Crystal  Symmetry  System  Functional  Remark  Result
ordered MoSe0.25Te1.75  P3m1  +1.5% biaxial strain parallel to (0001)  r2SCAN  doubtful: the gap is so narrow that the bands may be inverted  mean electron effective mass 0.76 m_e
NbMoS4  -  sheet  PBEsol  doubtful: the gap is so narrow that the bands may be crossed or inverted  calculated smallest direct gap 0.194 eV